## amorphous InGaZnO4, Zn atom (bonded to 4 O; 2.49 Å from the defect) at an O vacancy (charge +2; the missing O was bonded to 2 Ga and 1 Zn; nearest metals Ga at 1.6 Å, Zn at 1.9 Å, Zn at 2.5 Å, Ga at 2.8 Å and Zn at 3.1 Å)
r2SCAN meta-GGA results
remark: such values missed their lab check; a learned potential made the glass; includes a lasting rearrangement of the glass
quadrupole coupling C_Q of ⁶⁷Zn: 17.8 MHz
field-gradient asymmetry η: 0.88

## amorphous In-Ga-Zn oxide (In:Ga:Zn = 1:1:4), Zn atom (bonded to 4 O; 1.89 Å from the defect) at an O vacancy holding one H (charge -1; as H on metal; the missing O was bonded to 4 Zn; nearest metals Zn at 1.9 Å, Zn at 2.1 Å, Zn at 2.1 Å, Zn at 2.8 Å and Zn at 3.0 Å)
LAK on r²SCAN geometries results
remark: such values missed their lab check; a learned potential made the glass; it may ionize in a larger cell; metals trap two of the electrons, and in HSE06 such forms are almost never as stable as charge +1
quadrupole coupling C_Q of ⁶⁷Zn: 36.8 MHz